DFT results

At the r2SCAN level, F diffusion along the Σ9 (221)[1$\bar{1}$0] STGB in bcc W (remark: this method missed its lab check; may depend on the cell's width) shows an energy of the pair of substitutional F and a vacancy on W sites above the most stable state of F there of 0.55 eV and an energy of the interstitial F above the most stable state of F there of 0.26 eV.